Simulation summary

We ran HSE12s on SnSi$_7$ in #115 and found that its computed smallest direct gap is 0.849 eV.
When Sr$_2$PdH$_4$ in #139 is calculated with hybrid DFT (HSE06), the computed smallest direct gap is 1.972 eV.
When Ba2ScBiO6 in R-3 (+2% biaxial strain in the (0001) plane) is calculated with hybrid DFT (HSE06), the computed smallest direct gap is 3.382 eV.
We ran hybrid DFT (HSE06) on Cd5SSe3Te in R3m and found that its computed smallest direct gap is 0.799 eV.